Relaxed structures from a DFT study of Cr at the Σ11 (113)[1-10] symmetric tilt grain boundary in fcc Rh

They can include metastable forms and reference structures, such as a clean host or a free molecule. Learned potentials proposed many of the starting structures, and made any amorphous part.

A slab (CrRh167, net moment 2 μB), relaxed in r2SCAN with the first 21 atoms held:
168
Lattice="9.4061 4.4566 0 0 8.9132 0 0 0 39.15" pbc="T T F"
Rh 1.341 5.662 18.885
Rh 4.028 5.662 18.885
Rh 6.716 5.662 18.885
Rh 9.403 5.662 18.885
Rh 2.685 10.119 18.885
Rh 5.372 10.119 18.885
Rh 8.059 10.119 18.885
Rh 1.341 3.236 20.149
Rh 4.028 3.236 20.149
Rh 6.716 3.236 20.149
Rh 2.685 7.693 20.149
Rh 5.372 7.693 20.149
Rh 8.059 7.693 20.149
Rh 9.403 12.149 20.149
Rh 1.341 5.663 21.413
Rh 4.028 5.664 21.413
Rh 6.716 5.664 21.413
Rh 9.403 5.664 21.413
Rh 2.685 10.12 21.413
Rh 5.372 10.12 21.413
Rh 8.059 10.12 21.413
Rh 0.012 1.273 6.464
Rh 2.668 1.274 6.464
Rh 1.339 5.699 6.452
Rh 4.02 5.697 6.472
Rh 6.711 5.71 6.473
Rh 5.374 10.166 6.474
Rh 8.065 10.153 6.472
Cr 1.341 3.253 7.423
Rh 6.73 3.256 7.445
Rh 5.357 7.713 7.444
Rh 4.02 3.25 7.452
Rh 2.682 7.708 7.464
Rh 8.067 7.705 7.452
Rh 9.405 12.165 7.464
Rh 1.34 0.808 8.637
Rh 0.005 5.238 8.634
Rh 2.676 5.237 8.634
Rh 5.371 5.25 8.643
Rh 8.066 5.254 8.638
Rh 4.02 9.711 8.638
Rh 6.716 9.707 8.643
Rh 0.002 2.841 9.769
Rh 2.678 2.841 9.77
Rh 5.368 2.837 9.779
Rh 1.34 7.292 9.784
Rh 4.03 7.299 9.782
Rh 6.718 7.294 9.778
Rh 8.056 11.756 9.782
Rh 1.34 4.866 10.905
Rh 4.027 4.863 10.91
Rh 6.715 4.865 10.911
Rh 9.403 4.87 10.912
Rh 2.685 9.326 10.912
Rh 5.372 9.321 10.911
Rh 8.061 9.32 10.91
Rh 1.34 2.436 12.047
Rh 4.035 2.431 12.065
Rh 2.685 6.889 12.053
Rh 5.37 6.889 12.055
Rh 8.05 6.887 12.065
Rh 6.715 11.345 12.055
Rh 9.401 11.345 12.053
Rh 2.683 4.457 13.215
Rh 5.372 4.458 13.216
Rh 8.059 4.457 13.218
Rh 1.34 8.916 13.214
Rh 4.026 8.914 13.218
Rh 6.713 8.915 13.216
Rh 9.402 8.913 13.215
Rh 2.682 2.026 14.352
Rh 1.339 6.483 14.351
Rh 4.027 6.482 14.352
Rh 6.716 6.483 14.352
Rh 9.403 6.483 14.352
Rh 5.369 10.94 14.352
Rh 8.058 10.938 14.352
Rh 1.34 4.048 15.504
Rh 4.027 4.049 15.505
Rh 6.715 4.048 15.505
Rh 2.683 8.505 15.504
Rh 5.371 8.505 15.505
Rh 8.059 8.505 15.505
Rh 9.403 12.961 15.504
Rh 1.34 1.623 16.643
Rh 2.684 6.08 16.642
Rh 5.373 6.081 16.64
Rh 8.059 6.08 16.643
Rh 4.027 10.536 16.642
Rh 6.713 10.537 16.64
Rh 9.402 10.536 16.641
Rh 2.684 3.644 17.822
Rh 5.371 3.644 17.821
Rh 1.34 8.1 17.821
Rh 4.028 8.1 17.821
Rh 6.715 8.101 17.821
Rh 9.403 8.101 17.822
Rh 8.059 12.556 17.821
Rh 2.683 3.645 22.473
Rh 5.371 3.645 22.473
Rh 1.34 8.102 22.473
Rh 4.027 8.102 22.473
Rh 6.715 8.102 22.473
Rh 9.402 8.102 22.473
Rh 8.058 12.559 22.473
Rh 1.34 1.626 23.655
Rh 2.683 6.083 23.655
Rh 5.371 6.082 23.655
Rh 8.059 6.083 23.656
Rh 4.027 10.539 23.656
Rh 6.715 10.539 23.655
Rh 9.402 10.539 23.655
Rh 1.34 4.052 24.797
Rh 4.027 4.052 24.797
Rh 6.715 4.052 24.797
Rh 2.683 8.509 24.797
Rh 5.371 8.509 24.797
Rh 8.059 8.509 24.797
Rh 9.402 12.966 24.797
Rh 2.683 2.028 25.936
Rh 1.339 6.485 25.936
Rh 4.027 6.485 25.936
Rh 6.714 6.485 25.936
Rh 9.402 6.485 25.936
Rh 5.37 10.941 25.936
Rh 8.058 10.941 25.935
Rh 2.683 4.46 27.097
Rh 5.371 4.46 27.097
Rh 8.058 4.46 27.097
Rh 1.339 8.917 27.097
Rh 4.027 8.917 27.097
Rh 6.714 8.917 27.097
Rh 9.402 8.917 27.097
Rh 1.34 2.435 28.241
Rh 4.028 2.435 28.241
Rh 2.684 6.892 28.241
Rh 5.372 6.892 28.241
Rh 8.059 6.892 28.241
Rh 6.715 11.349 28.241
Rh 9.403 11.349 28.241
Rh 1.34 4.863 29.371
Rh 4.028 4.863 29.371
Rh 6.715 4.863 29.371
Rh 9.402 4.863 29.371
Rh 2.684 9.32 29.371
Rh 5.371 9.32 29.371
Rh 8.059 9.32 29.371
Rh 2.684 2.819 30.505
Rh 5.371 2.819 30.505
Rh 1.34 7.275 30.505
Rh 4.028 7.275 30.505
Rh 6.715 7.275 30.505
Rh 9.402 7.275 30.505
Rh 8.059 11.732 30.505
Rh 1.341 0.826 31.71
Rh 2.685 5.282 31.71
Rh 5.372 5.282 31.71
Rh 8.06 5.282 31.71
Rh 4.029 9.739 31.71
Rh 6.716 9.739 31.71
Rh 9.403 9.739 31.71
Rh 1.339 3.272 32.673
Rh 4.027 3.272 32.673
Rh 6.714 3.272 32.673
Rh 2.683 7.729 32.673
Rh 5.371 7.729 32.673
Rh 8.058 7.729 32.673
Rh 9.402 12.185 32.673

A slab (CrRh167, net moment 2.2 μB), relaxed in r2SCAN with the first 21 atoms held:
168
Lattice="9.4061 4.4566 0 0 8.9132 0 0 0 39.15" pbc="T T F"
Rh 1.341 5.662 18.885
Rh 4.028 5.662 18.885
Rh 6.716 5.662 18.885
Rh 9.403 5.662 18.885
Rh 2.685 10.119 18.885
Rh 5.372 10.119 18.885
Rh 8.059 10.119 18.885
Rh 1.341 3.236 20.149
Rh 4.028 3.236 20.149
Rh 6.716 3.236 20.149
Rh 2.685 7.693 20.149
Rh 5.372 7.693 20.149
Rh 8.059 7.693 20.149
Rh 9.403 12.149 20.149
Rh 1.341 5.663 21.413
Rh 4.028 5.664 21.413
Rh 6.716 5.664 21.413
Rh 9.403 5.664 21.413
Rh 2.685 10.12 21.413
Rh 5.372 10.12 21.413
Rh 8.059 10.12 21.413
Rh 1.339 5.7 6.478
Rh 4.026 5.7 6.478
Rh 6.714 5.7 6.478
Rh 9.401 5.699 6.478
Rh 2.683 10.156 6.478
Rh 5.37 10.156 6.478
Rh 8.058 10.156 6.478
Rh 1.341 3.254 7.441
Rh 4.028 3.254 7.441
Rh 6.715 3.255 7.441
Rh 2.684 7.711 7.441
Rh 5.372 7.711 7.441
Rh 8.059 7.711 7.441
Rh 9.403 12.168 7.441
Rh 1.34 0.79 8.648
Rh 2.683 5.246 8.648
Rh 5.371 5.246 8.648
Rh 8.059 5.246 8.648
Rh 4.027 9.703 8.648
Rh 6.715 9.703 8.648
Rh 9.402 9.703 8.648
Rh 2.683 2.835 9.777
Rh 5.371 2.835 9.777
Rh 1.34 7.291 9.777
Rh 4.027 7.291 9.777
Rh 6.715 7.291 9.777
Rh 9.402 7.291 9.777
Rh 8.058 11.748 9.777
Rh 1.34 4.863 10.913
Rh 4.028 4.863 10.913
Rh 6.715 4.863 10.913
Rh 9.403 4.863 10.913
Rh 2.684 9.32 10.913
Rh 5.372 9.32 10.913
Rh 8.059 9.32 10.913
Rh 1.339 2.432 12.053
Rh 4.027 2.432 12.053
Rh 2.683 6.889 12.053
Rh 5.37 6.889 12.053
Rh 8.058 6.889 12.053
Rh 6.714 11.345 12.053
Rh 9.402 11.345 12.053
Rh 2.683 4.457 13.217
Rh 5.37 4.457 13.217
Rh 8.058 4.457 13.217
Rh 1.339 8.914 13.217
Rh 4.027 8.914 13.217
Rh 6.714 8.914 13.217
Rh 9.401 8.914 13.217
Rh 2.683 2.025 14.352
Rh 1.339 6.482 14.352
Rh 4.027 6.482 14.352
Rh 6.714 6.482 14.352
Rh 9.401 6.482 14.352
Rh 5.37 10.938 14.352
Rh 8.058 10.939 14.352
Rh 1.34 4.048 15.505
Rh 4.027 4.048 15.504
Rh 6.715 4.048 15.505
Rh 2.683 8.504 15.505
Rh 5.371 8.504 15.505
Rh 8.058 8.504 15.504
Rh 9.402 12.961 15.505
Rh 1.34 1.623 16.642
Rh 2.683 6.08 16.642
Rh 5.371 6.079 16.642
Rh 8.058 6.08 16.642
Rh 4.027 10.536 16.642
Rh 6.715 10.536 16.642
Rh 9.402 10.536 16.642
Rh 2.684 3.644 17.821
Rh 5.371 3.643 17.821
Rh 1.34 8.1 17.821
Rh 4.027 8.1 17.821
Rh 6.715 8.1 17.821
Rh 9.402 8.1 17.822
Rh 8.059 12.557 17.821
Rh 2.683 3.645 22.473
Rh 5.37 3.645 22.474
Rh 1.339 8.101 22.474
Rh 4.027 8.101 22.474
Rh 6.715 8.102 22.474
Rh 9.402 8.102 22.473
Rh 8.058 12.557 22.474
Rh 1.34 1.625 23.655
Rh 2.684 6.081 23.655
Rh 5.373 6.082 23.657
Rh 8.059 6.081 23.655
Rh 4.026 10.538 23.656
Rh 6.712 10.539 23.657
Rh 9.402 10.538 23.656
Rh 1.34 4.05 24.797
Rh 4.027 4.051 24.797
Rh 6.715 4.05 24.797
Rh 2.683 8.507 24.798
Rh 5.37 8.507 24.797
Rh 8.059 8.508 24.796
Rh 9.402 12.963 24.798
Rh 2.681 2.026 25.936
Rh 1.339 6.481 25.935
Rh 4.027 6.481 25.936
Rh 6.715 6.482 25.937
Rh 9.403 6.483 25.936
Rh 5.369 10.939 25.937
Rh 8.057 10.938 25.936
Rh 2.683 4.455 27.097
Rh 5.371 4.458 27.095
Rh 8.06 4.456 27.095
Rh 1.339 8.915 27.1
Rh 4.025 8.913 27.095
Rh 6.713 8.914 27.095
Rh 9.401 8.912 27.097
Rh 1.34 2.437 28.242
Rh 4.034 2.432 28.228
Rh 2.684 6.887 28.239
Rh 5.372 6.886 28.242
Rh 8.051 6.888 28.228
Rh 6.714 11.343 28.242
Rh 9.401 11.343 28.239
Rh 0 0.411 29.373
Rh 1.34 4.853 29.381
Rh 4.026 4.859 29.376
Rh 6.717 4.861 29.375
Rh 2.68 9.324 29.373
Rh 5.369 9.317 29.375
Rh 8.06 9.315 29.376
Rh 0.004 2.819 30.533
Rh 2.676 2.819 30.533
Rh 5.366 2.819 30.505
Rh 1.339 7.253 30.499
Rh 4.028 7.286 30.498
Rh 6.719 7.276 30.504
Rh 8.057 11.742 30.498
Rh 1.341 0.809 31.707
Rh 0.005 5.275 31.706
Rh 2.676 5.275 31.706
Rh 5.37 5.282 31.707
Rh 8.069 5.284 31.709
Rh 4.018 9.741 31.709
Rh 6.717 9.739 31.707
Cr 1.339 3.257 32.692
Rh 4.049 3.273 32.688
Rh 6.729 3.274 32.677
Rh 2.682 7.719 32.68
Rh 5.355 7.731 32.677
Rh 8.035 7.728 32.688
Rh 9.401 12.176 32.68
